DFT results

MgCr2O4 in #63 was studied in Boltzmann equation in r2SCAN+U, where its relative contribution of phonon coherences to the lattice thermal conductivity at 600 K (BTE, r2SCAN+U) equals 13.38 % and its r2SCAN+U BTE mode-averaged phonon linewidth normalized by frequency at 600 K equals 4.75 %.

Within Boltzmann equation in r2SCAN+U, Ra2U2O7 in #63 is found to have a relative contribution of phonon coherences to the lattice thermal conductivity at 600 K (BTE, r2SCAN+U) of 25.00 % and a r2SCAN+U BTE mode-averaged phonon linewidth normalized by frequency at 600 K of 5.90 %.

rhombohedral LaCrO3 was studied in Boltzmann equation in r2SCAN+U, where its relative contribution of phonon coherences to the lattice thermal conductivity at 600 K (BTE, r2SCAN+U) equals 25.90 % and its r2SCAN+U BTE mode-averaged phonon linewidth normalized by frequency at 600 K equals 5.93 %.